First-principles data

trigonal Sc6RuP2 (P31m, No. 157), hafnium-for-scandium substitution (11-fold site), 1/18 substitution by optB86b-vdW (remark: doubtful: it includes the strain energy of another functional's geometry) => substitutional energy 0.3 eV
hexagonal Ta2WVS8 (P-6m2, No. 187), niobium-for-tantalum substitution, 1/6 substitution by SevenNet-0 (machine-learned potential) (remark: doubtful: it includes the strain energy of another functional's geometry) => substitutional energy 0.1 eV
Ti4Ru3Cu (Pmmm), Hf substituting for Ti (next to 4 Cu and 4 Ru), 1 in 16 by HSE => substitutional energy 0.2 eV
Cs2Li2HfSe4 (C222), Sr substituting for Cs, 1 in 8 by MACE-MPA-0 (machine-learned potential) => substitutional energy 0.1 eV
rhombohedral BaCaPtAl (R3m, No. 160), strontium-for-barium substitution, 1/7 substitution by AM05 (remark: doubtful: it includes the strain energy of another functional's geometry) => substitutional energy -0.2 eV
tetragonal germanium disulfide (P4_2/nmc, No. 137), vanadium-for-germanium substitution, 1/8 substitution by r2SCAN+D3(BJ) => substitutional energy -1.2 eV
Hg4Zn2Se3Te3 (P3m1), Cd substituting for Zn (next to 4 Se), 1 in 6 by OFR2 (remark: doubtful: it includes the strain energy of another functional's geometry) => substitutional energy -0.2 eV
cubic ScCoCuSn (F-43m, No. 216), iron-for-copper substitution, 1/8 substitution by vdW-DF2 => substitutional energy -0.1 eV